| Crystal | Symmetry | System | Theory | Result |
|---|---|---|---|---|
| GaHf11N12 | P-62m | - | r²SCAN | formation energy -1.78 eV/atom |
| Th2Au | I4/mcm | - | GGA-PBE | density 13.03 g/cm³; energy above competing phases -10 meV/atom; cohesive energy 5.64 eV/atom; states at Fermi level 1.33 per eV per atom |
| TaZnB4 | P6/mmm | - | GGA-PBE | volume 9.5 Å³/atom |
| CuAsO4 | C2/c | (010) facet | r²SCAN+rVV10 | surface energy 0.63 J/m2 |